Computed values

Q: What does r²SCAN+rVV10 give for a vacuum-separated ZrO2 (001) slab containing 8 cation planes and constructed from the non-centrosymmetric orthorhombic structure (space group Pca2_1) (polar axis [001], no adsorbates, faces labeled by the initial (as-cut) polarization direction) (remark: this method missed its lab check; the film left that phase as it relaxed, and what it became depends on the search)?
A: The cation layer 7–8 spacing change vs. bulk (layer 1 at the positive polar face) is 7.4 %.

Q: What does r²SCAN give for the CsCl-type NiAl(110) / about 10 Å of melt-quenched Ti2ON / CsCl-type NiAl(110) junction (lowest-energy structure of 3 small-cell samples, stack written from bottom to top, close-packed directions parallel) (remark: a learned potential made the glass)?
A: The ⟨q_Bader⟩ of interlayer O is -1.35 e, the ⟨q_Bader⟩ of interlayer Ti is 1.64 e and the ⟨q_Bader⟩ of interlayer N is -1.78 e.

Task: estimate the r²SCAN+rVV10 result for the reaction H(g) → H(surface) on H-covered Rh(111) at a coverage of 8.0 H atoms/nm², starting from the clean surface (simulation cell with a 0.75 nm² cross-section parallel to the surface) (remark: this method missed its lab check; its electronic state is in doubt; r2SCAN+rVV10's magnetism here may be an artefact).
Answer: mean differential reaction energy over the range from zero to this coverage -2.95 eV

Q: What does HSE06 ΔSCF on r²SCAN+rVV10 geometries give for an F atom (bonded to Hf; one of 4 alike) of gaseous hafnium tetrafluoride (HfF4) (isolated molecule) (remark: its lab check passed, but lacked some of these elements)?
A: The F 1s BE (vs. E_vac, one-point calibration to experiment) is 692.60 eV and the F 1s core-level shift (CLS) from the line of F bound to H in gas-phase HF is -1.71 eV.

Task: estimate the r²SCAN ΔSCF on r²SCAN+rVV10 geometries result for a Cl atom (bonded to Al and 2 Ru of the surface; one of 2 alike) of reacted SnCl4 (split into Cl2Sn (on Ru) and 2 × Cl (on Al and Ru)) on pristine RuAl(110) (areal coverage of 1.00 per square nanometer) (remark: its lab check passed, but had no case like this; other products may be lower).
Answer: Cl 2p3/2 binding energy (referenced to the Fermi level, calibrated to one measured line) 198.85 eV

Q: What does harmonic transition-state theory on optB88-vdW//rev-vdW-DF2 give for the reaction cyclo[C(C)CCHC(CC)CHCH]* → CCHC(CC)CHCHCC* on Ru(0001) precovered with 9.8 O per nm² (1.02 nm² of surface per periodic cell) (remark: the same calculation in rev-vdW-DF2 missed its lab check on clean surfaces' barriers; the layer rearranges into a higher form than its reference, and a lower one may exist; an adsorbed state may be short-lived)?
A: The log10(k_rev/s⁻¹) at 300 °C is 6.8.

Task: estimate the r²SCAN on HSE06 geometries result for Fe replacing Si in 4H-silicon carbide (4H polytype, charge -2, spin 2, on the hexagonal site of Si, about Cs symmetry, nucleus: Si with 4 C at 1.82 to 1.91 Å, 3.07 Å from the atom with the most spin, mean of 2 alike, the higher in isotropic coupling's size of 2 such) (remark: sensitive to the k-mesh; the isotropic part lacks core polarization).
Answer: ²⁹Si isotropic hyperfine coupling constant -5.15 MHz and ²⁹Si dipolar hyperfine coupling T (A∥ = a_iso + 2T) -0.59 MHz

Task: estimate the transition-state theory with Eckart tunneling on ωB97M-V//ωB97X-D3(BJ) result for the gas-phase reaction HfCpCl3 + Si(OH)(OSiH3)3 → HfCp(OH)Cl2 + SiCl(OSiH3)3 (second reactant: a molecular model of a lone silanol; surface modeled: silica) (remark: not checked against measurements; another of the model's groups binds in the highest saddle, which may lie too low).
Answer: log10 of the fraction of collisions leading to reaction at 100 °C (high-pressure limit) -13.6, log10 of the fraction of collisions leading to reaction at 200 °C (high-pressure limit) -12.7, log10 of the fraction of collisions leading to reaction at 300 °C (high-pressure limit) -12.1 and log10 of the fraction of collisions leading to reaction at 400 °C (high-pressure limit) -11.6

Q: What does r²SCAN ΔSCF give for the O-O pair (O(i)–O(i)) in cubic yttria in Ia-3 (charge -2, atom: O with 4 Y at 2.16 to 2.23 Å and 6 O at 2.61 to 2.70 Å, part of the defect) (remark: such values missed their lab check)?
A: The O 1s XPS chemical shift relative to the defect-free host is -1.32 eV, the initial-state component of the oxygen 1s XPS chemical shift, referenced to the defect-free host is -1.42 eV and the final-state term of the O 1s CLS (referenced to the defect-free bulk) is 0.10 eV.

Q: What does RPBE//rev-vdW-DF2 give for the reaction MoO2(NH)Cl2* + H* → MoO2(NH)Cl* + HCl* on Mo/N-terminated β-Mo2N(001) (remark: this method puts whole depositions too far uphill; the program warned about an electronic state)?
A: The reaction energy with each species adsorbed separately is 0.88 eV.

Task: estimate the HSE06 on r²SCAN geometries result for an In atom (neighbours O at 2.14, 2.14, 2.15, 2.19, 2.23 and 2.48 Å; nearest metal Ga at 3.09 Å; 3.83 Å from the defect) at an O vacancy holding one H (charge 0; as H on metal; the missing O was bonded to 2 Ga and 1 Zn; nearest metals Zn at 1.7 Å, Ga at 1.7 Å, Ga at 2.7 Å, Ga at 3.6 Å and In at 3.8 Å) in amorphous InGaZnO4 with a low mass density of 4.75 g cm⁻³ (remark: a learned potential made the glass; it may ionize in a larger cell; this form is never the stable one in HSE06).
Answer: atomic s spin population ρs in the PAW sphere 0.006 electrons, α minus β p-electron population in the atom's PAW sphere 0.003 electrons and nd↑ − nd↓ in the atom's PAW sphere 0.001 electrons

Task: estimate the r²SCAN+rVV10 result for ZrO2 in its polar orthorhombic Pca2₁ form with Ce replacing 12.5% of the cations, the dopants placed on neighbouring sites (σ = 0, Zr28Ce4O64 cell, uniform +P → tetragonal → −P switching).
Answer: average anion displacement relative to the cations 0.524 angstrom and effective charge per anion over the polarisation reversal path -1.95 e

Task: estimate the transition-state theory with Eckart tunneling on r²SCAN-D4//ωB97X-D3(BJ) result for the gas-phase ligand exchange Ir(acac)(CO)2 + Si2H6 → IrH(CO)2 + CH3C(O)CHC(CH3)OSiH2SiH3 (acac: acetylacetonate) (remark: not checked against measurements).
Answer: log10 rate constant (cm3 molecule-1 s-1, 100 °C, high-P limit) -30.4, log10 rate constant (cm3 molecule-1 s-1, 200 °C, high-P limit) -25.7, log10 rate constant (cm3 molecule-1 s-1, 300 °C, high-P limit) -23.4 and log10 rate constant (cm3 molecule-1 s-1, 400 °C, high-P limit) -22.1

Task: estimate the r²SCAN result for L12 ScPt3 in Pm-3m.
Answer: cell parameter a 3.978 angstrom
As measured, ScPt3 (Pm-3m) has a = 3.958 Å (ordered Cu3Au type).

Q: What does ωB97M-V/SMD//B3LYP-D4 give for the first transition state in the aqueous cleavage of the Si-O bond of Si(OH)3-OGa(OH)2(H2O) (a cluster model of a silicate of Ga) by water (helped by H3PO4) (3 further explicit waters, etchant at 1 mol/L, associative path; at this point: Si-O forms)?
A: The WBI of the Si–O bond to the leaving group is 0.75, the IAO-derived charge of the silicon center is 1.90 e, the leaving-oxygen IAO charge is -0.99 e and the Si-O Wiberg bond order (forming bond) is 0.20.

Task: estimate the r²SCAN+rVV10 result for wz-AlN with a cation-site Er concentration of 25% (zero pressure, one Al36Er12N48 SQS, single-domain state).
Answer: clamped-ion piezoelectric constant e33 -0.50 C/m2, relaxed-ion minus clamped-ion piezoelectric constant e33 2.43 C/m2 and unrelaxed-ion elastic constant C33 390 GPa

Task: estimate the DD-RSH-CAM result for W replacing Hf in tetragonal hafnia (remark: this charge state isn't settled).
Answer: shortest W–O bond length, q = +2 1.82 angstrom, W dopant offset from the lattice site at q = +2 0.21 angstrom, shortest W–O bond length, q = +1 1.86 angstrom, W dopant offset from the lattice site at q = +1 0.18 angstrom, shortest W–O bond length, q = 0 2.02 angstrom and W dopant offset from the lattice site at q = 0 0.01 angstrom

Q: What does HSE06 on r²SCAN+rVV10 geometries give for polar orthorhombic Hf0.5Zr0.5O2 (space group 29) with cation-site Ca at 3.12% and compensating O vacancies on 1.56% of the O sublattice ((001) film, equibiaxial strain 0%, one SQS realization (Zr16Hf15CaO63), lowest unconstrained path found for polarization switching in 32 f.u.)?
A: The calculated Eg (at the transition state) is 5.18 eV.

Q: What does PBE0-D3(BJ)//ωB97X-D3(BJ) give for the gas-phase dissociation ZnMe(NEt2) → ZnMe + NEt2 (remark: not checked against measurements)?
A: The BDE at 0 K is 2.91 eV.

Task: estimate the harmonic transition-state theory on rev-vdW-DF2 result for SiCl2* → SiCl* + Cl* on the Si-terminated CoSi2(111) surface (remark: this method missed its lab check on barriers).
Answer: log10 of the forward rate constant in s⁻¹ at 200 °C 5.3, log10 of the forward rate constant in s⁻¹ at 300 °C 6.7, log10 of the forward rate constant in s⁻¹ at 400 °C 7.6, lg(k_rev/s⁻¹) at 300 °C, site-normalised, unit coverages 7.2 and log10 of the reaction probability per gas-surface collision at 300 °C 0.0

Task: estimate the LC-ωPBE-D3(BJ)/SMD//B3LYP-D4 result for Si-O bond breaking by H2PO4⁻(aq) in SiO2 modeled as a Si(OH)2F-OSiH3 cluster (plus 3 explicit H2O, etchant conc. 1 M, proceeding associatively) (remark: this method missed its lab check).
Answer: Gibbs free energy barrier at 25 °C (largest rise from the reactants or any preceding minimum) 46.3 kJ mol⁻¹ and decadic logarithm of the Eyring–Polanyi rate per bond in s⁻¹ at 25 °C with etchant at 1 mol dm⁻³ 4.7

Q: What does ωB97X-D3(BJ) give for the transition state of the gas-phase ligand exchange BBr3 + AlCl3 → BBr2Cl + AlBrCl2 (singlet path, step 2 of 2)?
A: The modulus of the imaginary frequency ω‡ is 127 cm-1 and the net charge of the first reactant fragment from Hirshfeld population analysis is -0.02 e.

Task: estimate the r²SCAN result for an O atom (bonded to 2 Ga and 1 Zn; 3.49 Å from the defect) at interstitial H (charge -1; as a hydroxyl; nearest metals Zn at 2.3 Å, Ga at 2.3 Å, Ga at 2.5 Å, Ga at 3.2 Å and Zn at 3.3 Å) in amorphous Ga-Zn oxide (Ga:Zn = 1:1) (remark: not checked against measurements; a learned potential made the glass; it may ionize in a larger cell; metals trap two of the electrons, and in HSE06 such forms are almost never as stable as charge +1; includes a lasting rearrangement of the glass; without the cell's charged background, about 0.2 eV higher per unit of positive charge; with the core hole its sign may differ).
Answer: O 1s binding energy shift without final-state effects, relative to the O average in the defect-free film -0.55 eV and initial-state contribution to the O 1s binding energy shift, referenced to the same atom with no defect present -0.05 eV

Q: What does HSE06 + transition-state theory with a kT/h prefactor give for a Ga dangling bond (backed by three N) near the interface of Si3N4 on the polar faces of GaN (0.6 Å into the GaN from interface 1, the Ga face, (0001), of GaN against Si3N4, total charge 0, reaction: Ga-H + H′2 → Ga-H′ + HH′) (remark: one path at one site in one model; not checked against measurements)?
A: The log10 of the ZPE-corrected forward rate constant in s⁻¹ at 125 °C is -0.6, the log10 of the ZPE-corrected forward rate constant in s⁻¹ at 400 °C is 5.2, the log10 of the backward rate constant in s⁻¹, including ZPE correction, at 125 °C is -0.6 and the log10 of the backward rate constant in s⁻¹, including ZPE correction, at 400 °C is 5.2.